Computed values

compound, space group, system, functional, remark, result
Cu₃Ag₂Pt, R3m, "(11-20) face, film 4.1 angstroms in thickness", DFT-PBEsol, -, DOS near EF (about ±0.2 eV) 0.565 states/eV per atom
Sn₆Co₄Y, I-42m, "(001) face, film 4.6 angstroms in thickness", DFT-HSE06, -, DOS near EF (about ±0.2 eV) 0.373 states/eV per atom
MgCu5, C2/m, -, MS0, -, DOS near EF (about ±0.2 eV) 0.311 states/eV per atom
AuBa₂, I4/mcm, "(100) face, film 11.8 angstroms in thickness", DFT-PBEsol, -, DOS near EF (about ±0.2 eV) 0.806 states/eV per atom
Sn₃CuBa, I4mm, "(100) face, film 7.3 angstroms in thickness", DFT-PBEsol, doubtful, DOS near EF (about ±0.2 eV) 0.552 states/eV per atom
Ni₂Co₇Ir, C2/m, "(100) face, film 12.5 angstroms in thickness", DFT-r2SCAN, -, DOS near EF (about ±0.2 eV) 0.974 states/eV per atom; spin polarization P close to the Fermi level -61.57 %; maximum local spin moment 2.102 μ_B
CoRh, P2/m, "(001) face, film 12.6 angstroms in thickness", DFT (LDA), -, DOS near EF (about ±0.2 eV) 1.661 states/eV per atom; spin polarization P close to the Fermi level -13.94 %; maximum local spin moment 1.699 μ_B
HfVS2Se2, C2/m, -, DFT-PBEsol, -, DOS near EF (about ±0.2 eV) 0.487 states/eV per atom; spin polarization P close to the Fermi level 83.28 %; maximum local spin moment 1.442 μ_B
Ti3TaSn2, P-3m1, "(10-10) surface, 4.0 Å film", vdW-DF-C09, -, DOS near EF (about ±0.2 eV) 1.615 states/eV per atom
Al₅Ni₂, -, "(001) film, roughly 10 Å in thickness, outermost Al sites occupied by Ti", HISS, -, DOS near EF (about ±0.2 eV) 0.344 states/eV per atom
NiMoB₂, P2₁/m, "(010) face, film 9.1 angstroms in thickness", DFT (LDA), -, DOS near EF (about ±0.2 eV) 0.389 states/eV per atom
Cu₂IrMg₃, P-3m1, "(10-10) face, film 7.6 angstroms in thickness", TM, doubtful, DOS near EF (about ±0.2 eV) 0.350 states/eV per atom
Ag₅ZrSc₄, P4/mmm, -, v2-sregTM, -, DOS near EF (about ±0.2 eV) 0.983 states/eV per atom
AlPt₆Mg₅, Immm, "(001) face, film 6.2 angstroms in thickness", DFT-PBEsol, -, DOS near EF (about ±0.2 eV) 0.386 states/eV per atom
Ni₆Sc₂Si, -, "(100) film, ≈8-Å-thick layer with the outermost Ni substituted by Co, indices in the ordered crystal's lattice basis", GAM, -, DOS near EF (about ±0.2 eV) 1.146 states/eV per atom; spin polarization P close to the Fermi level -36.28 %; maximum local spin moment 1.451 μ_B
Zn₅Co₂La, Immm, "(010) face, film 10.8 angstroms in thickness", HSE12s, -, DOS near EF (about ±0.2 eV) 0.408 states/eV per atom